First-principles data

Pt4Pd3Si (I4/mmm), +1.12% shear strain between [110] and [001] | PET-OMat-S (machine-learned potential) | strain energy per atom: 0.363 meV per atom | shear stress τ: 0.702 GPa
H$_{2}$HgNCl (Pmma), ε_[010] = -1%, uniaxial | MACE-MPA-0+D3(BJ) (machine-learned potential) | strain energy per atom: 0.121 meV per atom | uniaxial tensile stress (negative in compression): -0.246 GPa
stannite Cu$_{2}$CdSnTe$_{4}$, +1.6% axial strain along [001] at fixed cross-section | LDA | strain energy per atom: 1.529 meV per atom | uniaxial tensile stress (negative in compression): 1.194 GPa
Mg$_{2}$Zn$_{2}$STe$_{3}$ (Pmm2), ε_[100] = +3%, uniaxial | PBEsol | strain energy per atom: 3.791 meV per atom | uniaxial tensile stress (negative in compression): 1.428 GPa